Computed values

aqueous-phase deprotonation [Cu(C₃H₄N₂)₂(H₂O)₄]²⁺ → [Cu(C₃H₄N₂)₂(OH)(H₂O)₂]⁺ + H⁺ + H₂O, ligand, in any protonation state: pyrazole | PBE0-D3(BJ)/SMD//B3LYP-D4 with no outer waters and a literature proton hydration energy (remark: the same calculation in ωB97M-V/SMD missed its lab check; the method's mean absolute error on like measurements is 4.1 log units) | pKa at 25 °C 6.2
rhombohedral LaAlO₃, cobalt dopant on an aluminum site, net spin 3 μB at charge -1 and 2 μB at charge -2 | DD-r2SCAN + one-dimensional multiphonon theory with HSE06 coupling (remark: a lower electronic state was found; depends on where the coupling is taken; such values missed their lab check badly, and real capture can be far faster) | direct multiphonon capture cross-section at 300 K (electron capture at charge -1) 8.8e-20 cm²
substitutional W on an Hf site near the amorphous HfO₂/amorphous SiO₂ interface, 0.3 Å into the amorphous HfO2 from interface 2, at a site bonded to 7 O | HISS (remark: one site in one model; the same calculation in HSE06 missed its lab check) | transition level above valence band of amorphous HfO2 (0/-1) 4.66 eV
HCOOH* dissociation to HCOO* + H* on CH₂CHCH₂/Ru(0001) with 2.9 CH₂CHCH₂ species/nm², 1.02 nm² cell | rev-vdW-DF2 (remark: not checked against measurements) | reaction energy (each species adsorbed separately) -1.26 eV